[RPBE//rev-vdW-DF2] surface reaction HCOOH_ads → COOH_ads + H_ads on Mo(321) with 7.2 × 10¹⁴ cm⁻² of preadsorbed Cl, supercell area of 1.11 nm² (remark: the barrier may be too high, as the path starts above the reactants' lowest state): ETS − E(separately adsorbed products) = 1.00 eV, ETS(covered) − ETS(clean), both relative to the gas phase = 1.28 eV
[r2SCAN] wurtzite ZnO in P63mc, N on O's site next to interstitial Li, charge 0, Cs symmetry, local vibrational mode: the 2nd highest of 6 (remark: its lab check passed, but had no case like this): change in harmonic vibrational frequency on ¹⁵N labelling of the ¹⁴N atom of the defect = -15.4 1/cm, Δω_harm (⁷Li → ⁶Li at the defect) = 4.6 1/cm
[LAK on r2SCAN geometries] amorphous In-Ga-Zn-O (In:Ga:Zn = 2:1:1), Ga atom (bonded to 4 O; 3.49 Å from the defect) at an O vacancy (charge 0; the missing O was bonded to 3 In and 1 Zn; nearest metals In at 1.8 Å, Zn at 2.1 Å, In at 2.3 Å, In at 2.3 Å and Ga at 3.3 Å) (remark: such values missed their lab check; a learned potential made the glass): C_Q (e²qQ/h) of ⁷¹Ga = 17.8 MHz
[r2SCAN] B substituting for Si at the coincidence interface of tetragonal WSi₂(110) with Ta-terminated WC-type TaN(0001), one solute per 0.71 nm² of interface, lattice-matched at 4:9 surface cells with a 0.2° twist, mismatch strain of 3.1% and 2.3% taken up by TaN (remark: not checked against measurements; an idealized interface, with no sites tried inside the TaN; the host has moments that may be an artifact; the conductor would break within itself first): E_seg at the TaN fracture surface vs. a bulk WSi₂ substitutional site (negative = bound) = -0.61 eV
[r2SCAN with half a core hole] amorphous In-Ga-Zn oxide (In:Ga:Zn = 5:1:6), O atom (neighbours Ga at 2.07 Å (which has 4 O), In at 2.16 Å (4 O), In at 2.18 Å (5 O), Zn at 2.18 Å (5 O); 2.15 Å from the defect) at an O vacancy (charge 0; the missing O was bonded to 2 In and 1 Ga; nearest metals In at 1.6 Å, Ga at 1.7 Å, In at 2.4 Å, Zn at 3.3 Å and In at 3.6 Å), 1 eV broadening, energy scale calibrated to ZnO's measured peak (remark: not checked against measurements; a learned potential made the glass; it may ionize in a larger cell): O K-edge absorption cross section at the 1st of 5 peaks = 1.06 Mb, maximum cross-section σ_max of O K-edge absorption peak 2 of 5 = 0.95 Mb, O K-edge XANES intensity at the top of peak 3 of 5 (as a cross section) = 0.79 Mb, cross section at the 4th of 5 maxima in the O K-edge XANES = 0.64 Mb, cross section at the 5th of 5 maxima in the O K-edge XANES = 0.46 Mb
[binary-encounter-Bethe (BEB) theory on G0W0 levels//ωB97X-D3(BJ)] gaseous YCp, name: (cyclopentadienyl)yttrium (remark: not checked against measurements; a ground state's spin is unsure): Maxwell-averaged electron ionisation rate coefficient ⟨σv⟩ at Te = 2 eV = 5.4e-15 m³/s, Maxwell-averaged electron ionisation rate coefficient ⟨σv⟩ at Te = 3 eV = 1.9e-14 m³/s, Maxwell-averaged electron ionisation rate coefficient ⟨σv⟩ at Te = 5 eV = 6.3e-14 m³/s, Maxwell-averaged electron ionisation rate coefficient ⟨σv⟩ at Te = 10 eV = 2e-13 m³/s
[r2SCAN on HSE06 geometries] Ga1 P1, complex of Si on the Ga site and a Ga vacancy, charge 0, spin 1, about Cs symmetry, nucleus: Si with 4 P at 2.23 to 2.30 Å, part of the defect, 4.55 Å from the atom with the most spin (remark: the isotropic part lacks core polarization): isotropic ²⁹Si hyperfine parameter A_iso = 3.78 MHz, anisotropic ²⁹Si hyperfine constant b (A∥ = a + 2b) = 0.20 MHz
[r2SCAN] Ga1 N1, complex of B on the Ga site and a native N interstitial, charge -1, Cs symmetry, local vibrational mode: the 2nd highest of 10, shared by the defect's N and B: harmonic vibrational frequency shift on substituting ¹⁰B for the defect's ¹¹B = 9.2 1/cm, change in harmonic vibrational frequency on ¹⁵N labelling of the ¹⁴N atom of the defect = -10.1 1/cm, harmonic mode shift Δν on ¹⁵N labelling of one ¹⁴N site 1.48 Å away from the defect N = -8.4 1/cm